First-principles data

DFT (PBEsol) run on orthorhombic ordered Sc₀.₅In₀.₅N (space group #38) finished: hole effective mass m_h* harmonically averaged over directions = 0.658 m_0, polycrystalline shear modulus in the Voigt-Reuss-Hill approximation = 119.8 GPa, polycrystalline Young's modulus (Hill) = 298.0 GPa, Poisson's ratio (Voigt–Reuss–Hill average) = 0.244, polycrystalline P-wave velocity = 7.344 km s⁻¹
r²SCAN+SOC run on monoclinic LaYTl₂Te₂S₂ (space group #10) finished: hole effective mass m_h* harmonically averaged over directions = 0.246 m_0
TASK run on cubic KBaSb (space group #216) (remark: doubtful) finished: hole effective mass m_h* harmonically averaged over directions = 1.390 m_0
SCAN+rVV10 run on rhombohedral Li₂TiTeO₆ (space group #146) finished: hole effective mass m_h* harmonically averaged over directions = 3.297 m_0
PBEsol+D3(BJ) run on orthorhombic ordered InP₀.₈As₀.₂ (space group #44) (remark: doubtful: the gap is so narrow that the bands may be inverted) finished: hole effective mass m_h* harmonically averaged over directions = 0.066 m_0
MS0 run on monoclinic ordered PbS₀.₅Se₀.₂₅Te₀.₂₅ (space group #8) (remark: doubtful) finished: hole effective mass m_h* harmonically averaged over directions = 0.114 m_0
DFT (PBEsol) run on Ge5SiN8 (space group R-3m) finished: hole effective mass m_h* harmonically averaged over directions = 0.758 m_0, polycrystalline shear modulus in the Voigt-Reuss-Hill approximation = 178.7 GPa, polycrystalline Young's modulus (Hill) = 431.0 GPa, C11 = 524.1 GPa, C12 = 127.2 GPa
DFT (PBEsol) run on orthorhombic BaCdSnO₄ (space group #26) (remark: doubtful: two programs disagree under PBEsol) finished: hole effective mass m_h* harmonically averaged over directions = 5.037 m_0
TASK run on trigonal BaZnSbH (space group #156) finished: hole effective mass m_h* harmonically averaged over directions = 0.232 m_0
rev-vdW-DF2 run on orthorhombic SrSeS (space group #63) finished: hole effective mass m_h* harmonically averaged over directions = 0.572 m_0
DFT (r2SCAN) run on rhombohedral NaIH₆ (space group #166) finished: hole effective mass m_h* harmonically averaged over directions = 0.543 m_0
DFT (r2SCAN) run on tetragonal Ag₂PbSiTe₄ (space group #121) finished: hole effective mass m_h* harmonically averaged over directions = 0.347 m_0